Simulation summary

Q: What does r²SCAN+rVV10 give for the reaction Zn(C2H5)2(g) + H* → ZnC2H5* + C2H6(g) (exchange with a surface group; the molecule's C atom bonds to the surface group's H atom, and the rest of the molecule stays on the surface) at a surface N adatom on H-passivated GaN(0001) (2×2) surface with N adatoms (1.05 nm² cell) (remark: not checked against measurements)?
A: The E_ads before reaction (negative = bound) is -0.72 eV, the E_rxn (separated products vs. separated reactants) is -0.95 eV, the reaction energy excluding product desorption (separated reactants to adsorbed products) is -1.26 eV and the desorption energy E_des (gaseous product) is 0.31 eV.

Q: What does harmonic transition-state theory on optB88-vdW//rev-vdW-DF2 give for the reaction Ni(tmeda)Cl* + Al(CH3)3Cl* → Ni(tmeda)(CH3)Cl* + Al(CH3)2Cl* on Al/Ni-terminated NiAl(110) (tmeda: tetramethylethylenediamine) (remark: the same calculation in rev-vdW-DF2 missed its lab check on barriers; a bond is so stretched that an adsorbate may be little more than its pieces; only an estimate, as no saddle converged; further bonds break past the saddle)?
A: The log10 of the reverse rate coefficient in s⁻¹ per surface site at 300 °C, for unit coverages of the reacting species is 5.9.

Q: What does optB88-vdW//rev-vdW-DF2 give for the reaction SiBrI2* → SiI2* + Br* on Mo/Si-terminated tetragonal MoSi2(110) (remark: not checked against measurements)?
A: The surface reaction energy ΔE, each adsorbate in its own cell is -0.13 eV.

Q: What does r²SCAN+rVV10 give for the etch step (*O)2SiF2 + HF(g) + NH3(g) → (*O)SiF3 + *OH + NH3(g) (HF breaking the Si-O back bond, with NH3 as the proton's relay) on F-terminated α-quartz SiO₂(0001) (9.7 F/nm²) (1.44 nm² cell) (remark: this method missed its lab check on barriers; a barrierless path may exist; a higher saddle may lie on the way; the saddle covers only a later part of the step)?
A: The barrier height above the first point on the reaction path is 0.23 eV and the barrier height relative to the separated reactants is -0.81 eV.

Q: What does ωB97M-V//ωB97X-D3(BJ) give for the reactant complex of the gas-phase protolysis Ga(CH3)F2 + HF → GaF3 + CH4 (singlet) (remark: not checked against measurements)?
A: The H − H(separated reactants) at 298 K is -47.2 kJ mol⁻¹.

Q: What does rev-vdW-DF2 give for loss of one H atom from adsorbed AlH(CH₃)₂ to the surface, forming Al(CH₃)₂* and H*, on Al-terminated Ni₂Al₃(101̄1) (remark: this method missed its lab check)?
A: The transition-state energy relative to the adsorbed reactant is 0.56 eV and the ETS − E(gas-phase reactant) is -1.26 eV.

Q: What does rev-vdW-DF2 give for the elementary step CH₂CH(O)CCH* + * → CHCCH(CH)O* + H* on Rh(100)?
A: The dTS(C-H), breaking bond is 1.64 Å, the absolute value of the transition-state imaginary frequency, frozen slab is 779 cm-1, the net atomic Bader charges summed over the adsorbate in the transition state is -0.88 e and the ZPE difference between transition state and initial state is -0.14 eV.

Q: What does HSE06 on r²SCAN geometries give for a Zn atom (bonded to 4 O; 2.99 Å from the defect) at interstitial H (charge -1; as H on metal; nearest metals Zn at 1.7 Å, Zn at 1.8 Å, Zn at 2.4 Å, Zn at 3.0 Å and Zn at 3.3 Å) in amorphous In-Zn oxide (In:Zn = 1:3) (remark: such values missed their lab check; a learned potential made the glass; it may ionize in a larger cell; usually not the lowest form at this charge)?
A: The nuclear quadrupole coupling constant C_Q of ⁶⁷Zn is -23.5 MHz.

Task: estimate the r2SCAN result for 3C-SiC (space group F-43m) doped with 1.5×10²¹ cm⁻³ Cd occupying 3.12% of the Si sites (periodic array of neutral dopants, at the undoped r2SCAN lattice, no spin-orbit coupling) (remark: not checked against measurements; the valence band edge is ill-defined).
Answer: change in energy with doping of the lowest level split from the top of the valence band, for majority spin -0.377 eV, spectral weight of the lowest majority-spin VBM-derived level 43 %, doping-induced energy shift of the second-lowest VBM sublevel, majority spin 0.260 eV and majority-spin spectral weight of the second-lowest level of the split valence band edge 51 %

Q: What does optB88-vdW//rev-vdW-DF2 give for Al(CH₃)₃Cl(ads) → Al(CH₃)₃(ads) + Cl(ads) on Al/Cu-terminated η2-CuAl(001) in the b < c < a axis setting (remark: this method puts whole depositions too far uphill)?
A: The surface reaction energy ΔE, each adsorbate in its own cell is -0.20 eV.

Task: estimate the r²SCAN with a full core hole result for an O atom (of a hydroxyl; neighbours In at 2.16 Å (which has 6 O), In at 2.20 Å (6 O), In at 2.36 Å (6 O); H at 0.975 Å; 0.98 Å from the defect) at interstitial H (charge +1; as a hydroxyl; nearest metals In at 2.5 Å, Zn at 2.6 Å, In at 2.6 Å, Zn at 2.7 Å and Zn at 2.8 Å) in amorphous InGaZnO_x (In/Ga/Zn molar ratio 2/1/3) (1 eV broadening, energy scale calibrated to ZnO's measured peak) (remark: such values missed their lab check; a learned potential made the glass).
Answer: leading-edge position of the O K-edge XAS at σ_abs = 0.25 Mb 533.50 eV, E_centroid (O K-edge XAS, 528–548 eV) 539.24 eV, 1st peak energy in O K-XANES (of 3 peaks) 535.6 eV, O K-edge absorption peak energy (2nd of 3 peaks) 537.6 eV and E_peak (O K-edge absorption, peak 3 of 3) 540.3 eV

Task: estimate the PBEsol on HSE06 geometries result for the complex formed by an aluminum substitutional on yttrium and a hydrogen interstitial in cubic yttrium oxide (charge +2, spin 1/2, on the Y site with 6 O at a mean 2.28 Å, about C1 symmetry).
Answer: total net spin on aluminum atoms 0.00 electrons, total net spin on hydrogen atoms 0.00 electrons, total net spin on oxygen atoms 1.02 electrons and total net spin on yttrium atoms -0.02 electrons